r2SCAN+rVV10 with PBEsol's Born charges and ε∞ run on rutile TiO2 with 1 Mg for Ti and 1 O vacancy in 8 formula units, lowest arrangement found, (110) film clamped to the lattice of MoO2, space group P1, the ideal rutile cell's axes a ≤ b, single domain at 0 K and fixed strain (remark: this method missed its lab check; for one orientation of the dopants; the cell is polar, so this may be a frozen ferroelectric's response; undoped rutile TiO2 comes out much too soft) finished: mean zero-frequency dielectric permittivity ε(0) = 42.2, total (electronic + ionic) out-of-plane dielectric constant = 38.3, zero-frequency relative permittivity along a = 36.5, static relative permittivity along the b axis = 38.2, static dielectric constant along c = 51.9
r²SCAN run on amorphous indium gallium zinc oxide with an atomic ratio of In:Ga:Zn = 1:4:1, Ga atom (neighbours O at 1.84, 1.85, 1.98 and 2.28 Å; H at 1.60 Å; nearest metal Ga at 3.03 Å; 1.6 Å from the defect) at an O vacancy holding one H (charge +1; as H on metal; the missing O was bonded to 3 Ga; nearest metals Ga at 1.8 Å, Ga at 2.0 Å, Ga at 2.2 Å, Ga at 3.1 Å and Zn at 3.1 Å) (remark: not checked against measurements; a learned potential made the glass; without the cell's charged background, about 0.2 eV higher per unit of positive charge; with the core hole its sign may differ) finished: Ga 1s binding energy shift without final-state effects, relative to the Ga average in the defect-free film = 0.39 eV, initial-state Ga 1s core-level shift (CLS) from the same atom's binding energy in the pristine structure = 0.18 eV
r2SCAN ΔSCF on HSE06 geometries run on all-amorphous ZrO2-on-Al2O3 stack, O atom (bonded to 3 Al at 1.75 to 1.93 Å; 1.2 Å from the defect's centre; 3.2 Å into the amorphous Al2O3 from the interface) at an O vacancy (charge +2; 3.1 Å into the amorphous Al2O3 from the interface) in a stack (remark: atoms' shifts narrowly missed their lab check; one small model of the interface; includes a wider rearrangement of the stack; atoms move off their sites; the defect has rebonded away from its first site; includes this model's interface dipole) finished: EB − ⟨EB⟩ for O 1s (average taken inside the amorphous ZrO2 without the defect) = 1.87 eV
r2SCAN on r2SCAN+rVV10 geometries run on a-Si:H with 10 at.% H (H12Si108 model), reaction Si-Si + H2 → Si-H + H-Si of one molecule with one Si-Si bond, cleaving one typical 2.44 Å bond, attacked Si 4-fold and leaving Si 4-fold coordinated by Si, angles to the bond at the leaving atom 99°, 107° and 132° (remark: barely checked against measurements; a learned potential made the glass; other bonds change too; probably about 0.2 eV too low, to judge by coupled cluster on molecules; the highest of 4 saddles) finished: ETS − E(lowest state of the molecule beside the bond) = 2.15 eV